First-principles data

Formula & Symmetry & Case & Method & Remark & Result \\
\hline
Sr$_3$MgPtO$_6$ & R$\bar{3}$c, rhombohedral & Sr vacancy (V$_{\mathrm{Sr}}$) & r²SCAN with HSE06 band edges & further charges may be stable & ZPL position for electron capture by a center of charge -1 3.33 eV; lattice relaxation energy for electron capture by the -1 charge state 0.71 eV; mean phonon energy of the q → q − 1 electron-capture transition with q = -1 68 meV; Huang–Rhys factor (lower bound) for electron capture in the -1 charge state 10.5; classical barrier for nonradiative electron capture in the -1 charge state 2.44 eV; luminescence band maximum for radiative capture of an electron by the defect with charge -1 2.62 eV \\
AgZn3GaS5 & P1 & Pm on Ag's site, site 1a at 0 0 0 & r²SCAN with HSE06 band edges & further charges may be stable & E$_{ZPL}$ (hole capture, initial charge +1) 2.23 eV; relaxation energy E$_{rel}$ (hole capture, initial charge +1) 0.25 eV; mean energy of the phonons coupled to hole capture by a centre of charge +1 28 meV; lower bound to the Huang-Rhys S factor for hole capture at a centre in charge state +1 8.6; classical activation energy for non-radiative capture of a hole by the defect with charge +1 4.03 eV; PL peak position for radiative hole capture by the +1 charge state 1.99 eV \\